First-principles data

| compound | space group | case | functional | remark | surface energy referenced to the bulk and molecular H2 [J m-2] |
|---|---|---|---|---|---|
| SnGeSi | Imm2 | (100) surface, 6.2 Å film, hydrogen-capped | PBEsol | - | 0.244 |
| diamond (C) | - | (110) slab, 12.6 Å slab, dangling bonds saturated with H | rSCAN | doubtful: it includes the strain energy of another functional's geometry | -0.902 |
| 4H-Ge(0001) slab | - | 13.1 Å slab, dangling bonds saturated with H | SCAN | doubtful: it includes the strain energy of another functional's geometry | 0.308 |
| orthorhombic SnSi5(010) slab | Imm2, #44 | 11.9 Å slab, dangling bonds saturated with H | PBE | doubtful: it includes the strain energy of another functional's geometry | 0.146 |
| Si2GeSn | P3m1 | (11-20) surface, 8.2 Å film, hydrogen-capped | PBE | - | 0.160 |
| orthorhombic SnSi3(100) slab | Pmn21, #31 | 8.1 Å slab, dangling bonds saturated with H | rVV10 | doubtful: it includes the strain energy of another functional's geometry | 0.295 |
| monoclinic SnSiGe2(001) slab | C2/m, #12 | 7.1 Å slab, dangling bonds saturated with H | PBE | - | 0.489 |
| monoclinic SiGe(001) slab | C2/c, #15 | 11.1 Å slab, dangling bonds saturated with H | MACE-MPA-0 (machine-learned potential) | - | 0.334 |
| orthorhombic SnGe(001) slab | Pmma, #51 | 6.2 Å slab, dangling bonds saturated with H | PET-OMat-S (machine-learned potential) | - | 0.676 |
| orthorhombic Si3GeSn2(100) slab | Imm2, #44 | 6.2 Å slab, dangling bonds saturated with H | MACE-MPA-0 (machine-learned potential) | - | 0.200 |
| lonsdaleite-type Sn(0001) slab | - | 15.4 Å slab, dangling bonds saturated with H | r2SCAN+D3(BJ) | doubtful: it includes the strain energy of another functional's geometry | 0.446 |
| monoclinic GeSi2(001) slab | C2/m, #12 | 19.2 Å slab, dangling bonds saturated with H | vdW-DF-cx | doubtful: it includes the strain energy of another functional's geometry | 0.296 |